Simulation summary

crystal & space group & method & remark & maximum zone-center phonon frequency (no LO-TO splitting) [cm-1] \\
\hline
YIrZn & Cmcm & DFT-PBEsol & without LO-TO splitting & 213 \\
SrCa4Au2 & #11 & MACE-MPA-0 (machine-learned potential) & without LO-TO splitting & 210 \\
YZrZn2 & #123 & DFT-PBEsol & without LO-TO splitting & 175 \\
ScPtAl & #62 & DFT-PBEsol & without LO-TO splitting & 342 \\
Mn2Ta2O7 & #12 & DFT-PBEsol & not the ground state; without LO-TO splitting & 904 \\
TaMoB & Cmcm & DFT-PBEsol & without LO-TO splitting & 620 \\
Au3Ag2Sn3 & #193 & DFT (r2SCAN) & without LO-TO splitting & 150 \\
In5NAs3Sb & R3m & DFT-PBEsol & without LO-TO splitting & 494 \\
CaZnPtGe2 & #119 & DFT-PBEsol & without LO-TO splitting & 253 \\
Sc3SiSe2 & #15 & PET-OMat-S (machine-learned potential) & without LO-TO splitting & 339 \\
Hf3TaRh2 & #123 & PET-MAD-S 1.6 (machine-learned potential) & without LO-TO splitting & 179 \\
Ag8Sn & #139 & DFT-PBEsol & without LO-TO splitting & 150 \\
BeZnTe2 & #33 & MACE-MPA-0+D3(BJ) (machine-learned potential) & without LO-TO splitting & 495 \\
BeAg2SnS4 & #82 & DFT-PBEsol & without LO-TO splitting & 520 \\
NiAgCu3 & #160 & PET-OMat-S (machine-learned potential) & without LO-TO splitting & 257 \\
TiVRhGa & F-43m & DFT-PBEsol & without LO-TO splitting & 267 \\
Ca6Zn5Ga & #65 & PET-OMat-S (machine-learned potential) & without LO-TO splitting & 185 \\
Cd6SSe4Te & C2 & Stillinger-Weber (force field) & without LO-TO splitting & 342 \\
TaRh2Ga & P4/mmm & PET-MAD-S 1.6 (machine-learned potential) & without LO-TO splitting & 221 \\
Nb2AuC & #160 & PET-OMat-S (machine-learned potential) & without LO-TO splitting & 644 \\
Mg3Y3CuZn2 & P-62m & PET-OMat-S (machine-learned potential) & without LO-TO splitting & 253 \\
Au3Bi5Sb & P31m & DFT-PBEsol & without LO-TO splitting & 141 \\
Au3In4Sn2 & I-4m2 & DFT-PBEsol & without LO-TO splitting & 142 \\
TaW3Mo4 & #71 & DFT-PBEsol & without LO-TO splitting & 252 \\